Computed values

DFT (r2SCAN) gives a (0 1 0) slab of Sr5SnSe6 in C2/m, No. 12 (6.5 Å film) an electron affinity of 2.2 eV.

r2SCAN+rVV10 predicts that InGaSe3 in Cmc21 has an average electron effective mass of 0.14 m_0.

DFT-LDA predicts that a (1 0 0) slab of Zr2Co2Au in P4/mbm, No. 127 (10.3 Å film) (remark: doubtful: it includes the strain energy of another functional's geometry) has a surface energy per unit area of 2.3 J/m2.

DFT (PBEsol) gives a (10-10) slab of Pt3Cu in R-3m, No. 166 (4.7 Å film) a surface energy per unit area of 2.1 J/m2.